Compound & Symmetry & System & Method & Remark & Result \\
\hline
the gas-phase ion-pair formation e⁻ + Hf(NMe2)(OH)2 → Hf(NMe2)(OH)⁺ + OH⁻ + e⁻ & - & - & B2GP-PLYP-D3(BJ)//ωB97X-D3(BJ) & not checked against measurements & E$_{th}$ (thermochemical, 0 K) 9.77 eV \\
orthorhombic Ni$_2$Si & Pnma & no deviation from stoichiometry & r²SCAN + transition-state theory with r²SCAN vibrations & this method missed its lab check on diffusion in compounds; a lower path may exist & E$_a$(D$_f$.u., ∥ b, 300 °C) for net transport of whole formula units, non-tracer 2.84 eV; base-10 logarithm of the formula-unit diffusion coefficient for net, non-tracer transport along [010], in cm²/s, at 100 °C -40.1; base-10 logarithm of the formula-unit diffusion coefficient for net, non-tracer transport along [010], in cm²/s, at 300 °C -26.8; base-10 logarithm of the formula-unit diffusion coefficient for net, non-tracer transport along [010], in cm²/s, at 400 °C -23.0; D$_0$ for net transport of whole formula units (not tracer), ∥ b 0.02 cm²/s; activation volume of the effective mass-transport diffusion coefficient of complete formula units, non-tracer, ∥ b 1.30 atomic volumes \\
reaction [Ru(H$_2$O)$_6$]³⁺ + C$_4$H$_4$O$_5$²⁻ ⇌ [Ru(C$_4$H$_4$O$_5$)(H$_2$O)$_4$]⁺ + 2 H$_2$O in aqueous solution & - & ligand, in any protonation state: L-malate & ωB97M-V/C-PCM//B3LYP-D4 with no outer waters & the same calculation in ωB97M-V/SMD missed its lab check & log K for binding at 25 °C 44.4 \\
molecular N$_2$ at an interstitial site in a-Ga-Zn-O (Ga:Zn atomic ratio 1:1) & - & void-adjacent site, q = 0 geometry: N$_2$ molecule, no metal bond on one N, d(N–Zn) = 2.29 Å for the other, E$_F$ = E$_{CBM}$, referenced to gas-phase N$_2$ & HISS & a learned potential made the glass; not checked against measurements; without dispersion; one site in one model & ΔE$_f$ (charge 0) 1.64 eV \\
Y,Si-codoped polar orthorhombic (Pca2_1) ZrO$_2$ with Y on 6.25% and Si on 3.12% of the cation sites and compensating vacancies on 1.56% of the O sites & - & unstressed, disorder represented by a single Zr$_{29}$Y$_2$SiO$_{63}$ quasirandom cell & r2SCAN meta-GGA & not checked against measurements & lattice parameter a 5.287 Å; b-axis length 5.089 Å; unit-cell dimension along the c axis 5.116 Å \\
gas-phase ion-pair formation e⁻ + MoO(Me-amd)2 → MoO(Me-amd)⁺ + Me-amd⁻ + e⁻ & - & Me-amd: N,N'-dimethylacetamidinato & PBE0-D3(BJ)//ωB97X-D3(BJ) & not checked against measurements & E$_{th}$ (thermochemical, 0 K) 9.30 eV \\
amorphous Ta$_2$O$_5$ with 4.7 OH per 100 Å² of surface & - & reaction aniline → NHPh* + H* (by N-H scission), slab cell with a surface area of 1.27 nm² & optB88-vdW//r²SCAN+rVV10 & not checked against measurements; one patch of a glass that a learned potential made; the slab has a lower form & reaction energy from the separated reactants to the adsorbed products -0.61 eV \\
bare amorphous InGaZnO4 & - & C atom (in C5HF6O2; bonded to H and 2 C) of reacted hexafluoroacetylacetone (enol) (split into C5HF6O2 (on In and Zn) and H (on O)), coverage 0.86 per nm² & PBEsol ΔSCF on r²SCAN+rVV10 geometries & not checked against measurements; one small patch, and a learned potential made the glass; other products may be lower & C 1s core-electron binding energy shift (ΔCEBE) relative to C bonded to H and 2 C in the free Hhfac molecule -0.91 eV \\
aqueous-phase reaction of [Ni(NO$_3$)(H$_2$O)$_5$]⁺ with NO$_3$⁻ giving [Ni(NO$_3$)$_2$(H$_2$O)$_4$] + H$_2$O & - & ligand, in any protonation state: nitrate & ωB97M-V/SMD//B3LYP-D4 with 12 explicit outer waters & this method missed its lab check; the method's mean absolute error on like measurements is 1.8 log units & log K for binding at 25 °C 1.9; standard reaction Gibbs energy at 25 °C -11.0 kJ/mol \\
a-In-Ga-O (In:Ga = 1:5) containing an H_i defect & - & 180-atom cell, configuration 3 & DD-PBE0 + transition-state theory with r²SCAN prefactors & a learned potential made the glass; the activation energy is too high, to judge by measurements; the highest saddle's energy is only estimated & log10 of the defect diffusion coefficient in cm²/s for charge state +1 at 100 °C -23.2; log10 of the defect diffusion coefficient in cm²/s for charge state +1 at 200 °C -18.4; log10 of the defect diffusion coefficient in cm²/s for charge state +1 at 300 °C -15.2; log10 of the defect diffusion coefficient in cm²/s for charge state +1 at 400 °C -13.0 \\
hydroxylated monoclinic ZrO$_2$(-111) with 4.5 bridging OH nm⁻² & - & reaction C4H12NSi* + H2 → C4H13NSi + H* at a full inhibitor layer of bis(dimethylamino)dimethylsilane (bound by SiMe2(NMe2)2 + H* → SiC4H12N* + C2H7N; 2.3 per nm²), 1.33 nm² supercell, gas pressure 10 Pa & transition-state theory on HSE06-D3(BJ)//r²SCAN+rVV10 & r2SCAN+rVV10 missed its lab check on layers' densities and losses; a higher saddle may lie on the way & k$_B$ T² d ln k/dT for the reaction from the adsorbed state at 250 °C 1.77 eV; log10(k/s⁻¹) from the adsorbed state at 250 °C -5.5; log10 of the reaction probability at 250 °C -19.6 \\
a-SiO$_2$ with 4.1 Si-CH$_3$ groups/nm² & - & etch step (*O)3Si(CH3) + HCl(g) → (*O)2SiCl(CH3) + *OH (HCl breaking the Si-O back bond), at the silicon atom originally bound to oxygen at 1.61, 1.64 and 1.66 Å and to carbon at 1.84 Å, with the 1.66 Å bond being cleaved, 1.45 nm² slab model & HSE06-D3(BJ)//r²SCAN+rVV10 with a CCSD(T) cluster correction & r2SCAN+rVV10 missed its lab check on barriers; may include the release of crowding strain; one patch of a glass that a learned potential made; one site of one small amorphous model & E$_a$ (from the adsorbed state) 1.59 eV; energy of the transition state with respect to the infinitely separated reactants 1.23 eV; activation energy of the reverse reaction 2.16 eV \\
organosilicate glass (SiCOH) with two methyl groups to three Si (modelled as Si27C18O45H54) & - & one Kr atom, at one cell's bottleneck, centred 2.53 Å from the nearest atom of the undisturbed glass, closest contact Kr to H 2.77 Å, at the transition state & r²SCAN+rVV10 & the glass is a bond-switching model & net Bader charge of the krypton atom 0.01 e; largest single-atom displacement of the glass network 0.86 Å; host strain energy 0.18 eV \\
otherwise H-terminated Si(001)-(2×1) & - & reaction NH3(g) → NH2* + H* (dissociative adsorption) at the two atoms of one dimer (bare Ge and bare Ge), lateral cell area of 2.36 nm² & HSE06-D3(BJ)//r²SCAN+rVV10 & not checked against measurements & pre-reaction adsorption energy, negative when bound -1.16 eV; reaction energy relative to the separated reactants -1.19 eV \\
a Si dangling bond (backed by three C) near the interface of SiO2 on 4H-SiC(11-20) & - & 0.8 Å into the 4H-SiC from interface 1, total charge 0, reaction: Si• + H2 → Si-H + H & RPBE & one path at one site in one model; the same calculation in HSE06 missed its lab check & barrier for the forward reaction 0.78 eV \\
ZrO$_2$:Nd (Pca2₁, 12.5% cation-site substitution, 3.12% of O sites vacant for charge balance) & - & at zero stress, single quasirandom Zr$_{28}$Nd$_4$O$_{62}$ supercell without domain walls, tensor axes: 1 long axis, 3 along P (P = 0 in fluorite) & r²SCAN+rVV10 & the polar phase is strongly distorted & clamped-ion contribution to the piezoelectric constant e33 0.41 C/m²; internal-strain term of e33 -0.40 C/m²; clamped-ion C33 427 GPa \\
cyclo[C(CHC)CCHCHCH]* → cyclo[C(CHC)CCCHCH]* + H* on Ir(111) & - & - & rev-vdW-DF2 & this method missed its lab check & E$_{TS}$ − E$_{IS}$, with the adsorbed reactant as initial state 1.09 eV \\
the gas-phase dissociation MoOCl3⁻ → MoCl3⁻ + O & - & - & ωB97M-V//ωB97X-D3(BJ) & not checked against measurements; unsure, as CCSD(T) disagrees & dissociation energy D_0 6.53 eV \\
polar orthorhombic ZrO$_2$ containing Ce on 12.5% of the cation sites in a planar arrangement, adjacent cation planes normal to the a axis being filled in turn & - & stress-free Zr$_{28}$Ce$_4$O$_{64}$ supercell, lowest-barrier unconstrained polarization reversal pathway found in 32 f.u. & DFT (PBEsol) & not checked against measurements & switching barrier E$_b$ 19.1 meV per formula unit \\
amorphous indium-gallium oxide (1:1 In:Ga) & - & O atom (bonded to 4 In; to 3 In without the defect; 2.75 Å from the defect) at interstitial H (charge +1; as a hydroxyl; nearest metals In at 2.7 Å, Ga at 2.7 Å, In at 2.7 Å, Ga at 2.8 Å and In at 2.9 Å) & LAK on r²SCAN geometries & such values missed their lab check; a learned potential made the glass; includes a lasting rearrangement of the glass & NQCC C_Q for ¹⁷O 0.82 MHz \\
aluminum adatom on the (111) face of fcc aluminum & - & surface reconstruction not considered & PBEsol + transition-state theory with r²SCAN vibrations & the same calculation in r2SCAN missed its lab check; the barrier is too low for transition-state theory & log10[D$_{defect}$ (cm²/s)] at T = 300 °C -3.2; log₁₀(δD_s / cm³ s⁻¹) at 100 °C -23.6; log₁₀(δD_s / cm³ s⁻¹) at 300 °C -18.8; log₁₀(δD_s / cm³ s⁻¹) at 400 °C -17.5 \\
SiN(C(CH3)(NCH3))(CH3) adsorbed on Sc/Si-terminated ScSi(010) (axes c < a < b) & - & - & rev-vdW-DF2 & the program warned about an electronic state & shortest N–Sc bond length between adsorbate and surface 2.26 Å; shortest adsorbate-surface Si-Si bond length 2.31 Å; shortest Si–Sc bond length between adsorbate and surface 2.77 Å; largest C-N bond length inside the adsorbate 1.48 Å; d_C–C of the adsorbed species 1.50 Å; N–Si bond length in the adsorbate 1.98 Å \\
amorphous In-Ga-Zn oxide (In:Ga:Zn = 3:1:2) & - & O atom (bonded to 2 In and 2 Zn; 3.52 Å from the defect) at interstitial H (charge -1; as H on metal; nearest metals In at 1.8 Å, In at 2.0 Å, In at 2.8 Å, In at 3.0 Å and In at 3.4 Å) & HSE06 on r²SCAN geometries & such values missed their lab check; a learned potential made the glass; usually not the lowest form at this charge; includes a lasting rearrangement of the glass & NQCC C_Q for ¹⁷O -1.69 MHz \\
reaction Ti(N(CH3)2)2(NH2)Cl* → Ti(N(CH3)2)2(NH2)* + Cl* on N/Ti-terminated TiN(100) & - & - & rev-vdW-DF2 & this method puts whole depositions too far uphill & reaction energy with each species adsorbed separately 1.11 eV \\